First-principles data

PBEsol+D3(BJ) gives tetragonal ordered MgSi₀.₅Ge₀.₅P₂ (I-4) a ΔE_mix vs. I-42d MgSiP₂ and I-42d MgGeP₂ of -0.459 meV atom⁻¹.